Computed values

Task: estimate the r2SCAN result for the (012) face of Hf2Si (No. 62).
Answer: work function 3.63 eV

Task: estimate the PBEsol result for the (10-10) face of Hf2Ni9Sn (No. 164) (spin-restricted).
Answer: work function 4.55 eV

Q: What does r2SCAN give for the (111) face of PbPd2Sc (No. 225)?
A: The work function is 4.48 eV.

Q: What does PBEsol give for the (012) face of orthorhombic CaNbO3?
A: The work function is 2.93 eV.

Task: estimate the r2SCAN result for the (111) face of L12 MnPt3.
Answer: work function 5.14 eV

Task: estimate the r2SCAN result for the (110) face of GaHgMn2 (No. 123).
Answer: work function 4.31 eV

Q: What does r2SCAN give for the (110) surface of ErCrCoSi2 (Cmme)?
A: The work function is 4.40 eV.

Task: estimate the r2SCAN result for the (001) face of N4Sc4Ti (No. 87).
Answer: work function 2.76 eV

Q: What does r2SCAN give for the (10-14) surface of Li2SrIn2Ge2 (R-3m)?
A: The work function is 3.45 eV.

Task: estimate the r2SCAN+rVV10 result for the (041) surface of Na3CdBiO (Cmcm).
Answer: work function 2.49 eV

Q: What does r2SCAN give for the (10-11) face of Co3GaGe2V3 (No. 189)?
A: The work function is 4.29 eV.

Task: estimate the r2SCAN result for the (11-21) face of B4Sc3Si (No. 187).
Answer: work function 2.92 eV